First-principles data

Calculations on TaNbCrRu [P4mm] with GGA-PBEsol yield a computed band-gap energy of 0.00 eV. With r²SCAN, we obtain for LaNiIn [P31m] a density of states within about 0.4 eV of the Fermi energy of 0.692 states/eV per atom. Calculations on a substitutional nickel impurity at the palladium site (14-fold site) in Mg2Pd4In3 [P-3m1] (1 of 16 replaced) with r²SCAN yield a lattice parameter along the a axis of 4.548 Å, a c-axis lattice parameter of 8.729 Å, an avg. dopant–NN distance (14 neighbors) of 3.015 Å and a change in average atomic volume of -0.453 %. With r²SCAN, we obtain for NbMo6 [C2/m] a volume of 16.0 A^3/atom. With LDA, we obtain for the (010) surface of Sc4GaN5 [Immm] (d_slab = 8.9 Å) an ionization potential of 3.94 eV. With LDA, we obtain for CaPS3 [C2/m] a hole effective mass m_h* harmonically averaged over directions of 1.115 m0. With r²SCAN, we obtain for the (100) surface of La3Cu2Sn2 [Immm] (d_slab = 10.9 Å) a vacuum work function of 3.46 eV. Calculations on Pb4SnSeTe4 [R-3m] with LDA yield a computed band-gap energy of 0.41 eV. Calculations on a substitutional lithium impurity at the tantalum site in M-type LuTaO4 [C2/c] (1 of 4 replaced) with r²SCAN yield a total spin moment m_s of the cell of 4 μ_B and a largest atomic spin magnetic moment of 0.773 μ_B. With SCAN+rVV10, we obtain for BaRhBiO6 [P312] a largest atomic spin magnetic moment of 1.033 μ_B. Calculations on TiCo4Au [F-43m] with OFR2 (remark: doubtful) yield a density of states within about 0.4 eV of the Fermi energy of 1.146 states/eV per atom, a spin polarization around the Fermi energy of -61.30 % and a largest atomic spin magnetic moment of 1.526 μ_B. With HSE12, we obtain for a free-standing 2D crystal of HfSe2 [R-3m] (2-layer stack) an ionization potential of 6.27 eV.